formula	system	method	⁶⁹Ga nuclear quadrupole coupling eQV_zz/h [MHz]	spin density integrated over the atom's Voronoi cell [electrons]
gallium mononitride (GaN)	pair made of B substituting for Ga and B substituting for Ga (BGa–BGa), charge +1, spin 1/2, about C1 symmetry, nucleus: Ga with 4 N at 1.91 to 2.01 Å, 2.01 Å from the atom with the most spin	PBEsol on HSE06 geometries	15.6	-0.001